First-principles data

1. free-standing (001) slab of polar orthorhombic (Pca21) HfO2 with 4 cation layers, spontaneous polarization along c, positive termination takes up 1 OH⁻ and negative termination 1 H⁺, both per 26 Å²: one-shot HSE06 on r²SCAN+rVV10 orbitals and geometries (remark: not checked against measurements; sensitive to the arrangement of H; the k-mesh can miss a band edge) electron affinity E_vac − EC (bulk EC, surface with positive bound polarization charge) 1.49 eV, E_vac − E_CBM(bulk) at the negative polar face 1.51 eV